Computed values

Q: What does WC give for ordered Ta₀.₅Nb₀.₅C in P-6, no. 174?
A: The mean atomic volume is 12.0 Å³ per atom.

Task: estimate the SCAN result for Mo₂W₂TiC₅ in P3m1, no. 156.
Answer: density of states within about 0.2 eV of the Fermi energy 0.322 states/eV per atom, spin polarisation near the Fermi level 24.67 % and highest spin moment of any atom 0.457 Bohr magnetons

Task: estimate the DFT (PBEsol) result for Sr4S2BrCl3 in Cm.
Answer: E_form -2.34 eV/atom

Task: estimate the r2SCAN+D3(BJ) result for ordered GaSe₀.₅S₀.₅ in P3m1, no. 156 ([1-100] axis strained uniaxially by +1.5%).
Answer: mean strain normal to the load axis -0.362 %